Calculated properties

| compound | symmetry | method | remark | energy of mixing from ScCdInC2 and ScCdGaC2 in the P-4m2 structure [meV/atom] |
|---|---|---|---|---|
| Sc2Cd2InGaC4 | I-42m | PBEsol | doubtful: the cell and its end members may not have kept one structure | -3.864 |